Computed values

Si(100)-(2×1):H with one H on each dimer atom, etch step (*Si)2(*SiH)SiCl + HCl(g) → (*Si)(*SiH)SiCl2 + *SiH (HCl breaking the Si-Si back bond), 1.18 nm² surface cell by r²SCAN+rVV10 (remark: other bonds change too) → new silicon–chlorine bond length in the product 2.08 Å, new silicon–hydrogen bond length in the product 1.50 Å
α-cristobalite SiO2(101) with 4.9 single silanols per nm², etch step (*O)3SiF + HCl(g) + NH3(g) → (*O)2SiClF + *OH + NH3(g) (HCl breaking the Si-O back bond, with NH3 as the proton's relay), 1.63 nm² cell by r²SCAN+rVV10 → interatomic distance between the newly bonded Si and Cl atoms in the product 2.05 Å, interatomic distance between the newly bonded O and H atoms in the product 0.97 Å